free-standing HfO2 slab (parent phase: tetragonal P42/nmc, orientation: (001), cation layers: 6), indexed on a 3.6 × 3.6 × 5.2 Å cell, at +3% biaxial strain, bare | r2SCAN+rVV10 (remark: not checked against measurements) | normal stress along the film's 5.19 Å in-plane cell edge for bulk material under identical strain (compression negative) 17.40 GPa | in-plane normal stress of the equally strained bulk transverse to the 5.19 Å lattice vector (positive in tension) 17.40 GPa | absolute in-plane shear stress of the equally strained bulk along the 5.19 Å lattice vector 0.02 GPa